Computed values

[r2SCAN+rVV10] RuAuF7 (P212121, no. 19): E_form = -1.65 eV atom⁻¹